Si2GeO6 (C222), at 2.5 GPa; DFT-PBEsol; relative volume variation: -2.082 %
Bi4GeSnTe8, two-dimensional crystal; DFT-r2SCAN; electron affinity: 4.28 eV
Pb2SnSe3 (P-3m1); SevenNet-0 (machine-learned potential); polycrystalline shear modulus in the Voigt-Reuss-Hill approximation: 18.41 GPa; Young's modulus E in the Hill approximation: 48.22 GPa; elastic modulus C11: 66.71 GPa; elastic modulus C12: 25.26 GPa; elastic modulus C13: 35.67 GPa; elastic modulus C33: 53.55 GPa
HfWO5 (Pmma); CHGNet 0.3.0 (machine-learned potential) (remark: without LO-TO splitting); highest-frequency Γ mode without LO–TO splitting: 957 cm⁻¹